[r²SCAN] CoAgGe in P21/c: maximum local moment m_max = 1.30 μB, μ_0M = 0.00 T, abs((N_↑ − N_↓)/(N_↑ + N_↓)) at E_F = 0.00 %
[r2SCAN+rVV10] ThCu5Sb3 in Cmcm: formation energy from the elements = -0.2 eV/atom